wurtzite Si0.5Ge0.5 by GFN1-xTB (tight binding) => energy relative to the I-4m2 phase 22.77 meV atom⁻¹